Crystal, Method, Remark, Result
isolated Zn adatom on the bare TaC(100) surface, RPBE, the same calculation in r2SCAN+rVV10 missed its lab check on barriers, minimum activation energy for surface diffusion by hopping 0.075 eV
individual V atom on the (100) surface of Ir, r²SCAN+rVV10, this method missed its lab check on barriers, minimum activation energy for surface diffusion by hopping 1.068 eV; Ea for exchange with a surface atom 1.239 eV
isolated Ag adatom on the bare InAs(110) surface, r²SCAN+rVV10, this method missed its lab check on barriers, minimum activation energy for surface diffusion by hopping 0.228 eV
isolated Sn adatom on the bare AlN(10-10) surface, GGA-PBEsol, the same calculation in r2SCAN+rVV10 missed its lab check on barriers; assumes that the spin changes freely along the path, minimum activation energy for surface diffusion by hopping 0.317 eV; second-lowest directional hopping barrier for surface diffusion 1.558 eV